Simulation summary

Calculations on a pair made of As replacing N and Ca replacing Ga (As(N)–Ca(Ga)) in alpha-gallium nitride (charge +3, atom: Ca with 6 N at 2.21 to 2.49 Å, 4 Ga at 2.47 to 2.82 Å and 1 As at 2.62 Å, part of the defect) with PBEsol ΔSCF on r2SCAN geometries (remark: such values missed their lab check, which had only other elements) yield a Ca 2p core-level binding energy shift relative to substitutional Ca on the Ga site in charge state -1 of 1.67 eV.